Simulation summary

In experiments on HgAu3 (phase not stated), the formation enthalpy is -2.5 kJ/mol. Within DFT-r2SCAN, HgAu3 (P-3m1, #164) is found to have an enthalpy of formation of 0.1 eV/atom.

RuK4Ge (P4/nmm, #129) was studied in DFT-r2SCAN, where its enthalpy of formation equals -0.1 eV/atom.

Tl3BiO3 (R3m) was studied in rev-vdW-DF2, where its enthalpy of formation equals -0.8 eV/atom.

Within r²SCAN+rVV10, MoWTiO8 (P21, #4) is found to have an enthalpy of formation of -2.5 eV/atom.

Pr4Na5Ge4O16F (I-4, #82) was studied in DFT-r2SCAN, where its enthalpy of formation equals -2.6 eV/atom.

Within r²SCAN+rVV10, MgGeAs2 (I-42d, #122) is found to have an enthalpy of formation of -0.3 eV/atom.

RhPS (R3, #146) was studied in r²SCAN+rVV10, where its enthalpy of formation equals -0.9 eV/atom.

TaHfCAs (P-6m2, #187) was studied in DFT-PBEsol, where its enthalpy of formation equals -0.9 eV/atom.

Within DFT-r2SCAN, AgCuMgGeTe4 (I-4) is found to have an enthalpy of formation of -0.3 eV/atom.

Within r²SCAN+U, PdNiLi2O4 (P2/m, #10) is found to have an enthalpy of formation of -1.4 eV/atom.

Within DFT-r2SCAN, OsGe2 (C2/m, #12) is found to have an enthalpy of formation of -0.1 eV/atom.

Within DFT-r2SCAN, Zr3Li2N4 (P63/mmc, #194) is found to have an enthalpy of formation of -1.6 eV/atom.